Calculated properties

r2SCAN+rVV10 gives TaSTe in P-6m2 a mean atomic volume of 23.1 Å³/atom.